First-principles data

Crystal  Symmetry  Case  Theory  Vacuum work function [eV]
CuHf3(110) surface  P4/mmm  11.0 Å thin film  r2SCAN  4.0